Computed values

At the TASK level, rhombohedral SrPtCl6 [R-3m] (remark: doubtful) shows an electron effective mass of 0.44 mₑ.
At the rev-vdW-DF2 level, HRhS2 [Pmn21] shows an electron effective mass of 0.31 mₑ.
According to HSE06+D3, triclinic C30H36Br2N2S4 [P-1] has an electron effective mass of 2.01 mₑ.
According to LDA, wolframite InNbO4 has an electron effective mass of 1.09 mₑ.
According to TASK, orthorhombic HfZr2SiO8 [Immm] (remark: doubtful) has an electron effective mass of 1.06 mₑ.
According to N12, trigonal InSnCrF6 [P3] has an electron effective mass of 1.60 mₑ.
According to LDA, C3H7NO2Se [P212121] has an electron effective mass of 2.38 mₑ.
According to MS2, cubic Sn3As4 [P-43m] (pressure: 1 GPa) has an electron effective mass of 0.27 mₑ.